Calculated properties

* SrCaZrPbO6 (R3, no. 146), ε = +1.6% along [1-100], all other strain components zero: evGW0@PBEsol calculated smallest valence-to-conduction band gap at the same k-point 3.769 eV
* LiAgHgSiSe3Te (P1, no. 1): HSE06 calculated smallest valence-to-conduction band gap at the same k-point 1.489 eV
* CsInBiH (P3m1, no. 156): LDA calculated smallest valence-to-conduction band gap at the same k-point 0.152 eV
* Cs2BaCaZnSe4 (Cm): DD-r2SCANH calculated smallest valence-to-conduction band gap at the same k-point 3.463 eV
* Li3N (Pm-3m), +3% uniaxial strain along [001], other dimensions held: r2SCAN calculated smallest valence-to-conduction band gap at the same k-point 1.928 eV
* TiPtO4 (I41md, no. 109), lattice fixed to that of SnPtO4: HSE06 calculated smallest valence-to-conduction band gap at the same k-point 2.173 eV
* Mg2ZrO4 (C2/m): r2SCANh calculated smallest valence-to-conduction band gap at the same k-point 5.329 eV
* AgCuMgSnTe4 (I-4, no. 82), uniaxial strain ε = +2% along [001]: GW (G0W0@HSE06) calculated smallest valence-to-conduction band gap at the same k-point 0.852 eV
* PbBr3 (C2/m), +3.38% shear strain between [100] and [010]: DSH+SOC calculated smallest valence-to-conduction band gap at the same k-point 3.284 eV
* ordered PtSe0.5S0.5 (Fmmm, no. 69): HSE06 calculated smallest valence-to-conduction band gap at the same k-point 1.486 eV
* Ca2Y4SO7 (R3m, no. 160), lattice fixed to that of Ca2In4SO7: r2SCAN-L calculated smallest valence-to-conduction band gap at the same k-point 3.610 eV
* MgY2SiO6 (I4/m): HSE06 calculated smallest valence-to-conduction band gap at the same k-point 5.342 eV
* ordered Sr0.8Ca0.2Te (I4/mmm, no. 139): PBEsol calculated smallest valence-to-conduction band gap at the same k-point 1.579 eV
* Sn3H12GaN (R3m, no. 160): vdW-DF2 calculated smallest valence-to-conduction band gap at the same k-point 3.415 eV
* CsScTe2 (R-3m, no. 166): HSE06 calculated smallest valence-to-conduction band gap at the same k-point 2.199 eV
* NaRb2TlF6 (R-3, no. 148): LDA calculated smallest valence-to-conduction band gap at the same k-point 3.623 eV
* AgHg2InTe4 (I-42m, no. 121): HSE06 calculated smallest valence-to-conduction band gap at the same k-point 0.436 eV
* zirconium germanate (ZrGeO4) (C2221, no. 20), lattice fixed to that of TiGeO4: vdW-DF-cx calculated smallest valence-to-conduction band gap at the same k-point 4.609 eV
* ScInAl2N4 (P-4m2, no. 115), at 5 gigapascals: HLE17 calculated smallest valence-to-conduction band gap at the same k-point 2.638 eV
* AtCl3 (Cmc21, no. 36): M05 calculated smallest valence-to-conduction band gap at the same k-point 3.291 eV
* BaSrBi2S5 (Cm, no. 8), +2.4% shear, axes [100] and [010]: DD-r2SCANH calculated smallest valence-to-conduction band gap at the same k-point 2.258 eV
* RbTaAs2 (I-42d, no. 122), lattice fixed to that of KTaAs2: HSE06 calculated smallest valence-to-conduction band gap at the same k-point 0.926 eV
* chalcopyrite ZnGeAs2 (I-42d), -1% uniaxial strain along [100]: GLLB-SC calculated smallest valence-to-conduction band gap at the same k-point 0.470 eV [experiment: unstrained ZnGeAs2 (chalcopyrite, I-42d): band gap = 1.15 eV (300 K)]
* SrCa2PbTeSe3 (Pm, no. 6): HSE06 calculated smallest valence-to-conduction band gap at the same k-point 2.892 eV
* Sr2AgAuO4 (C2/m, no. 12), biaxial ε∥ = +1%, (100) plane: HSE06 calculated smallest valence-to-conduction band gap at the same k-point 1.960 eV, E_strained − E_unstrained 1.343 meV/atom, average in-plane normal stress (+ tensile, − compressive) 1.384 GPa
* cinnabar-type mercury telluride, +1.2% shear, axes [11-20] and [0001]: r2SCAN+D4 calculated smallest valence-to-conduction band gap at the same k-point 0.974 eV [experiment: unstrained HgTe (zincblende, F-43m): band gap = 0.0 eV (298 K, zero-gap, direct)]
* Cd2Al2O5 (Ima2, no. 46), lattice fixed to that of Ca2Al2O5: DD-r2SCANH calculated smallest valence-to-conduction band gap at the same k-point 3.526 eV
* Hg2InAlI4 (P1, no. 1), biaxial ε∥ = +2.25%, (001) plane: N12-SX calculated smallest valence-to-conduction band gap at the same k-point 2.305 eV
* AgCuHgSiTe4 (I-4, no. 82): HSE06 calculated smallest valence-to-conduction band gap at the same k-point 0.708 eV, directionally averaged hole effective mass (harmonic mean) 0.181 m0
* InGaO3 II, biaxial ε∥ = +0.8%, (11-20) plane: CAM-B3LYP calculated smallest valence-to-conduction band gap at the same k-point 6.547 eV [experiment: unstrained InGaO3 (β-Ga2O3 type, C2/m): band gap = 3.3 eV (approximate)]
* ordered Ga0.4Al0.6P (Imm2, no. 44): DD-r2SCANH calculated smallest valence-to-conduction band gap at the same k-point 2.472 eV
* NaAgCdGeO4 (I-4, no. 82), lattice fixed to that of NaAgCdPbO4: GW (G0W0@r2SCAN) calculated smallest valence-to-conduction band gap at the same k-point 2.199 eV